DFT results

ScBr3Cl2 in C2/m, #12 by r2SCAN+rVV10 -> density ρ 3.53 g/cm³, energy above the convex hull of competing phases 37 meV atom⁻¹, cohesive energy (E_coh) 3.39 eV/atom
RhIrBiSb in P3m1 by GGA-PBEsol -> E_form -0.2 eV/atom